At the RPA@r²SCAN level, nickel germanide (No. 216) shows a structural energy difference relative to the P213 form of 538.0 meV per atom.